Calculated properties

| formula | space group | case | theory | lowest Γ-point phonon frequency excluding acoustic modes (imaginary reported as negative) [cm^-1] |
|---|---|---|---|---|
| W2MoGeC4 | P3m1 | -1% biaxial strain in the (11-20) plane | PBEsol | 44.05 |
| Rb2AuBi | Cmcm | - | PBEsol | 22.64 |